Simulation summary

Calculations on BaCu3O4 (Cmmm) (+1.5% uniaxial strain along [001]) with DFT-HSE06 (remark: doubtful) yield a net magnetization of 0.12 Bohr magnetons per atom.
With DFT-PBEsol, we obtain for monoclinic AlNbO4 (P2/c) (remark: without LO-TO splitting) a highest Γ-point phonon frequency of 831 cm-1.
With DFT-r2SCAN, we obtain for orthorhombic ordered Ta0.5Nb0.5P (Pmm2) (remark: without LO-TO splitting) a highest Γ-point phonon frequency of 403 cm-1.
With r²SCAN+D3(BJ), we obtain for orthorhombic Mg2CdZnSe4 (Amm2) an average electron effective mass of 0.17 m_e.
Calculations on monoclinic BaNi2Si2 (C2/m) with MACE-MPA-0 (machine-learned potential) (remark: without LO-TO splitting) yield a highest Γ-point phonon frequency of 394 cm-1.
Calculations on trigonal RbNaTeI6 (P312) with DFT-PBEsol (remark: doubtful: two programs disagree under PBEsol) yield a hole eff. mass (directional harmonic avg.) of 4.374 m_e, a Poisson's ratio from the Hill-averaged bulk and shear moduli of 0.368, a polycrystalline longitudinal sound velocity of 1.565 km s⁻¹, a S-wave velocity of the polycrystalline material of 0.716 km s⁻¹ and a Debye characteristic temperature from elastic data of 66.65 K.
Calculations on trigonal YCu2P2 (P-3m1) with DFT-r2SCAN yield an electrical resistivity at 300 K of 14.6 micro-ohm cm.
Calculations on cubic Be3ZnSe4 (P-43m) (at p = 10 GPa) with DFT-r2SCAN yield a volume of 16.7 Å^3/atom.
With PET-OMat-S (machine-learned potential), we obtain for trigonal InAl3SbAs3 (P3m1) (-1.5% (10-10) biaxial strain) a volume of 26.1 Å^3/atom.
With DFT-PBEsol, we obtain for trigonal CsLiCdO2 (P3m1) a Debye characteristic temperature from elastic data of 278.3 K.
With DFT-r2SCAN, we obtain for tetragonal ordered Ga0.5Al0.5N (P-4m2) (+1.6% (001) biaxial strain) a volume of 11.1 Å^3/atom.
Calculations on tetragonal TaCu2Ga3 (P4/mmm) with PET-OMat-S (machine-learned potential) (remark: doubtful: the cell is unstable against strain in DFT) yield an elastic stiffness c11 of 198.6 GPa, an elastic stiffness c12 of 66.31 GPa, an elastic stiffness c13 of 87.63 GPa, an elastic stiffness c33 of 131.4 GPa and an elastic stiffness c44 of -15.90 GPa.